First-principles data

1. rhombohedral Ba2AgCu (space group R3m), neutral vacancy on the Ba sublattice (site 1 of 2), 28-atom cell, from the pure elements: LDA (remark: doubtful: it includes the strain energy of another functional's geometry) formation energy 2.61 eV